{"formula": "hydrogen interstitial (H_i) in amorphous In-Ga oxide with In:Ga = 1:2", "case": "charge state +1, OH group bound to Ga (1.91 Å) and In (2.09 Å) through O, H···O distance to the next O 1.71 Å", "xc": "DFT-r2SCAN", "remark": "a learned potential made the glass; this method's wavenumbers just missed their lab check", "harmonic O-H stretch wavenumber [cm-1]": 3305, "O-H bond length [Å]": 0.985, "Bader charge of H [e]": 0.62}
{"formula": "hydrogen interstitial (H_i) in a-In-Hf-Zn-O with In:Hf:Zn = 3:1:2", "case": "charge +1, H bonded to an O whose neighbours are Zn at 1.97 Å, In at 2.18 Å, In at 2.52 Å, next O at 1.68 Å from the H", "xc": "DFT-r2SCAN", "remark": "a learned potential made the glass; this method's wavenumbers just missed their lab check", "harmonic O-H stretch wavenumber [cm-1]": 3204, "O-H bond length [Å]": 0.992, "Bader charge of H [e]": 0.62}
{"formula": "hydrogen interstitial (H_i) in amorphous In-W oxide with In:W = 5:1", "case": "charge state q = +1, hydroxyl with r(O–In) = 2.22, 2.28, 2.38 Å and r(H···O) = 2.23 Å to the next O", "xc": "DFT-r2SCAN", "remark": "a learned potential made the glass; this method's wavenumbers just missed their lab check", "harmonic O-H stretch wavenumber [cm-1]": 3654, "O-H bond length [Å]": 0.972, "Bader charge of H [e]": 0.60}
{"formula": "hydrogen interstitial (H_i) in amorphous In-Sn oxide with In:Sn = 5:1", "case": "charge state q = +1, hydroxyl with r(O–In) = 2.17, 2.31, 2.33 Å and r(H···O) = 1.78 Å to the next O", "xc": "DFT-r2SCAN", "remark": "a learned potential made the glass; this method's wavenumbers just missed their lab check", "harmonic O-H stretch wavenumber [cm-1]": 3178, "O-H bond length [Å]": 0.993, "Bader charge of H [e]": 0.62}
{"formula": "hydrogen interstitial (H_i) in a-In-Ga-Sn-O with In:Ga:Sn = 1:1:1", "case": "charge state -1, OH group bound to Sn (2.06 Å) and In (2.26 Å) through O, H···O distance to the next O 1.47 Å", "xc": "DFT-r2SCAN", "remark": "a learned potential made the glass; this method's wavenumbers just missed their lab check", "harmonic O-H stretch wavenumber [cm-1]": 2874, "O-H bond length [Å]": 1.005, "Bader charge of H [e]": 0.63}
{"formula": "hydrogen interstitial (H_i) in a-In-W-Zn-O with In:W:Zn = 3:1:2", "case": "charge +1, H bonded to an O whose neighbours are Zn at 2.06 Å, In at 2.19 Å, In at 2.65 Å, next O at 2.34 Å from the H", "xc": "DFT-r2SCAN", "remark": "a learned potential made the glass; this method's wavenumbers just missed their lab check", "harmonic O-H stretch wavenumber [cm-1]": 3681, "O-H bond length [Å]": 0.971, "Bader charge of H [e]": 0.59}
{"formula": "hydrogen interstitial (H_i) in amorphous In-Sc oxide with In:Sc = 5:1", "case": "+1 charge state, hydroxyl O coordinated to In (2.21 Å), Sc (2.25 Å) and In (2.34 Å), H 1.73 Å from its second-nearest O", "xc": "DFT-r2SCAN", "remark": "a learned potential made the glass; this method's wavenumbers just missed their lab check", "harmonic O-H stretch wavenumber [cm-1]": 3290, "O-H bond length [Å]": 0.984, "Bader charge of H [e]": 0.59}
{"formula": "hydrogen interstitial (H_i) in amorphous In-Si oxide with In:Si = 5:1", "case": "charge state q = +1, hydroxyl with r(O–In) = 2.19, 2.27, 2.30 Å and r(H···O) = 2.21 Å to the next O", "xc": "DFT-r2SCAN", "remark": "a learned potential made the glass; this method's wavenumbers just missed their lab check", "harmonic O-H stretch wavenumber [cm-1]": 3690, "O-H bond length [Å]": 0.969, "Bader charge of H [e]": 0.57}
{"formula": "hydrogen interstitial (H_i) in amorphous In-Ge oxide with In:Ge = 5:1", "case": "charge state q = +1, hydroxyl with r(O–In) = 2.14, 2.14, 2.42 Å and r(H···O) = 1.55 Å to the next O", "xc": "DFT-r2SCAN", "remark": "a learned potential made the glass; this method's wavenumbers just missed their lab check", "harmonic O-H stretch wavenumber [cm-1]": 3090, "O-H bond length [Å]": 0.993, "Bader charge of H [e]": 0.62}
{"formula": "hydrogen interstitial (H_i) in a-In-Sn-Zn-O with In:Sn:Zn = 4:1:1", "case": "charge +1, H bonded to an O whose neighbours are Zn at 2.13 Å, In at 2.23 Å, In at 2.27 Å, next O at 1.96 Å from the H", "xc": "DFT-r2SCAN", "remark": "a learned potential made the glass; this method's wavenumbers just missed their lab check", "harmonic O-H stretch wavenumber [cm-1]": 3582, "O-H bond length [Å]": 0.973, "Bader charge of H [e]": 0.58}
{"formula": "hydrogen interstitial (H_i) in a-In-Si-Zn-O with In:Si:Zn = 3:1:2", "case": "charge state +1, H forms a hydroxyl on an O with two In neighbours (2.08, 2.19 Å), nearest other O 1.62 Å from H", "xc": "DFT-r2SCAN", "remark": "a learned potential made the glass; this method's wavenumbers just missed their lab check", "harmonic O-H stretch wavenumber [cm-1]": 3055, "O-H bond length [Å]": 0.997, "Bader charge of H [e]": 0.62}